Calculations on NbW₃C₄ (Pm3̄m, cubic) with PET-MAD-S 1.6 (machine-learned potential) (remark: doubtful: the cell and its end members may not have kept one structure) yield a formation energy referenced to the Fm3̄m phases of NbC and WC of -7.601 meV per atom.